| Formula | Case | Theory | Remark | Change in transition-state energy from the clean surface, with both energies relative to the gas [eV] |
|---|---|---|---|---|
| reaction Ir(MeCp)(cod)* → Ir(cod)* + (MeCp)* on Ir(211) precovered with 5.5 H per nm² | 1.82 nm² cell, cod: 1,5-cyclooctadiene | rev-vdW-DF2 | this method missed its lab check on clean surfaces' barriers; it binds differently on the clean surface | 0.99 |
| the reaction Rh(CH2CHCH2)3* → Rh(CH2CHCH2)2(CH2CHCH)* + H* on Rh(111) precovered with 10.2 O per nm² | 1.57 nm² cell | optB88-vdW//rev-vdW-DF2 | the same calculation in rev-vdW-DF2 missed its lab check on clean surfaces' barriers; the clean surface was searched harder than the layer; it binds differently on the clean surface | -0.20 |
| reaction Ti(N(CH3)2)2Cl2* → Ti(N(CH3)2)Cl2* + N(CH3)2* on Si-terminated C54-TiSi2(111) precovered with 7.3 CH3 per nm² | slab area 1.36 × 10⁻¹⁴ cm² per cell | RPBE//rev-vdW-DF2 | the layer has a lower arrangement that the search missed; the surface itself rearranges; counts from the reactant's rearranged layer; the top may be too high, as its layer is in a higher form than the reactant's; may include a further rebuilding of the surface; a lower path, on which other bonds change too, may exist; it binds differently on the clean surface | 5.74 |
| reaction Pt(CH3)2(CO)2* → Pt(CH3)(CO)2* + CH3* on Si-terminated PtSi(011) (axes b < a < c) precovered with 5.7 Cl per nm² | slab area 1.58 × 10⁻¹⁴ cm² per cell | rev-vdW-DF2 | this method missed its lab check on clean surfaces' barriers; it binds differently on the clean surface | 2.48 |
| dissociation of adsorbed CH₃CH₂I into adsorbed C₂H₅ and I on (CH₃)₃CN-precovered Mo(110) (2.9 (CH₃)₃CN per nm²) | slab area 1.75 × 10⁻¹⁴ cm² per cell | optB88-vdW//rev-vdW-DF2 | the same calculation in rev-vdW-DF2 missed its lab check on clean surfaces' barriers; the clean surface's cell may differ in width | 0.42 |
| reaction AlH3(N(CH3)3)* → AlH3* + N(CH3)3* on Al/Ir-terminated IrAl(110) precovered with 6.8 Cl per nm² | slab area 1.02 × 10⁻¹⁴ cm² per cell | r²SCAN+rVV10//rev-vdW-DF2 | the same calculation in rev-vdW-DF2 missed its lab check on clean surfaces' barriers | 0.63 |
| the reaction SiH2I2* → SiHI2* + H* on Si-terminated Mo3Si(110) precovered with 8.9 Si per nm² | 1.35 nm² cell | RPBE//rev-vdW-DF2 | DFT didn't follow the whole path; it binds differently on the clean surface | 1.55 |
| dissociation of adsorbed CH₃OH into adsorbed CH₂OH and H on CH₂CHCH₂-precovered Ru(0001) (2.9 CH₂CHCH₂ per nm²) | slab area 1.02 × 10⁻¹⁴ cm² per cell | optB88-vdW//rev-vdW-DF2 | the same calculation in rev-vdW-DF2 missed its lab check on clean surfaces' barriers; it binds differently on the clean surface | 0.33 |
| reaction Cu(hfac)(cod)* → Cu(hfac)* + cod* on Al-terminated θ-CuAl2(001) precovered with 21.9 Cu per nm² | 1.83 nm² cell, cod: 1,5-cyclooctadiene, hfac: hexafluoroacetylacetonate | rev-vdW-DF2 | this method missed its lab check on clean surfaces' barriers; the barrier may be far too high, as the path may not begin at the reactant's lowest pose; counts from the reactant's rearranged layer; the top may be too high, as its layer is in a higher form than the reactant's; the layer is metastable; only an estimate, as no saddle converged; it binds differently on the clean surface | 0.68 |
| the reaction Al(CH3)2Cl* → Al(CH3)Cl* + CH3* on Al-terminated Al3Ta(110) precovered with 8.6 CH3 per nm² | 1.4 nm² cell | RPBE//rev-vdW-DF2 | the layer has a lower arrangement that the search missed; the layer rearranges into a higher form than its reference, and a lower one may exist; the clean surface was searched harder than the layer; it binds differently on the clean surface; the clean surface's value is doubtful | 4.81 |
| surface reaction SiH₃CH₃* → SiH₂CH₃* + H* over NiSi(111) (Ni/Si termination) at an iPr-dad coverage of 0.6 per nm² | 1.54 nm² cell, iPr-dad: 1,4-diisopropyl-1,4-diazabutadiene | r²SCAN+rVV10//rev-vdW-DF2 | the same calculation in rev-vdW-DF2 missed its lab check on clean surfaces' barriers; the saddle is mainly another motion than the bond's breaking; the clean surface's cell may differ in width; it binds differently on the clean surface | 0.07 |
| formation of SiH₃SiH₂SiH₂* and H* from Si₃H₈* on the Co/Si-terminated CoSi(100) slab with CH₂CHCH₂ preadsorbed at a surface density of 3.4 nm⁻² | slab area 1.17 × 10⁻¹⁴ cm² per cell | optB88-vdW//rev-vdW-DF2 | the same calculation in rev-vdW-DF2 missed its lab check on clean surfaces' barriers; the layer rearranges into a higher form than its reference, and a lower one may exist; the clean surface's value is doubtful; the top lies below the separated reactants or products | 1.53 |
| reaction Co(acac)3* → Co(CH3C(O)CHC(CH2)O)(acac)2* + H* on Si-terminated CoSi2(111) precovered with 2.0 acac per nm² | 1.49 nm² cell, acac: acetylacetonate | RPBE//rev-vdW-DF2 | it binds differently on the clean surface | 0.07 |
| reaction Ni(CH2CHCH2)2* → Ni(CH2CHCH2)(CH2CCH2)* + H* on Ni-terminated δ-Ni2Si(100) (axes b < a < c) precovered with 7.6 H per nm² | slab area 1.05 × 10⁻¹⁴ cm² per cell | r²SCAN+rVV10//rev-vdW-DF2 | the same calculation in rev-vdW-DF2 missed its lab check on clean surfaces' barriers; the layer rearranges into a higher form than its reference, and a lower one may exist; the barrier may be too low, as DFT didn't follow the whole path; it binds differently on the clean surface | 0.72 |
| SiH₄(ads) → SiH₃(ads) + H(ads) on TaSi₂(10-12) (Si termination, Ta precoverage 17.7 nm⁻²) | slab area 1.53 × 10⁻¹⁴ cm² per cell | r²SCAN+rVV10//rev-vdW-DF2 | the same calculation in rev-vdW-DF2 missed its lab check on clean surfaces' barriers; the layer has a lower arrangement that the search missed; the clean surface's value is doubtful | -2.30 |
| reaction Ti(CH3)Cl3* → Ti(CH3)Cl2* + Cl* on Al-terminated γ-TiAl(110) precovered with 17.5 Al per nm² | slab area 1.37 × 10⁻¹⁴ cm² per cell | rev-vdW-DF2 | this method missed its lab check on clean surfaces' barriers; DFT didn't follow the whole path; it binds differently on the clean surface | 1.47 |
| SiH₂I₂* ⟶ SiHI₂* + H* on a 7.6 nm⁻² Si-precovered, Si-terminated IrSi(011) surface (b < a < c) | slab area 1.57 × 10⁻¹⁴ cm² per cell | rev-vdW-DF2 | this method missed its lab check on clean surfaces' barriers; it binds differently on the clean surface | 0.26 |
| the reaction ScI3* → ScI2* + I* on Al/Sc-terminated Al3Sc(111) precovered with 8.6 CH3 per nm² | 1.16 nm² cell | optB88-vdW//rev-vdW-DF2 | the same calculation in rev-vdW-DF2 missed its lab check on clean surfaces' barriers; it binds differently on the clean surface | 3.01 |
| Al(CH₃)₂Cl(ads) → Al(CH₃)₂(ads) + Cl(ads) on Al₃Ti(110) (Al termination, F precoverage 15.0 nm⁻²) | slab area 1.4 × 10⁻¹⁴ cm² per cell | RPBE//rev-vdW-DF2 | the layer has a lower arrangement that the search missed; the surface itself rearranges; the layer rearranges into a higher form than its reference, and a lower one may exist; may include a further rebuilding of the surface; only an estimate, as no saddle converged; it binds differently on the clean surface; the clean surface's value is doubtful | 0.00 |
| reaction Ni(dmap)2* → Ni(dmap)* + dmap* on Al/Ni-terminated NiAl(110) precovered with 1.2 dmap per nm² | 1.64 nm² cell, dmap: 1-dimethylamino-2-propoxide | r²SCAN+rVV10//rev-vdW-DF2 | the same calculation in rev-vdW-DF2 missed its lab check on clean surfaces' barriers; the layer has a lower arrangement that the search missed; the search may have missed a lower arrangement of the layer; the clean surface was searched harder than the layer; DFT didn't follow the whole path; the clean surface's value is doubtful; it binds differently on the clean surface | -0.44 |
| the reaction MoI4* + Si* → MoI3* + SiI* on Si-terminated tetragonal MoSi2(112) precovered with 16.9 Si per nm² | 1.24 nm² cell | RPBE//rev-vdW-DF2 | the layer has a lower arrangement that the search missed; the barrier may be too high, as the path starts above the reactants' lowest state; the surface itself rearranges; the layer rearranges into a lower form than its reference; the clean surface's value is doubtful | 0.56 |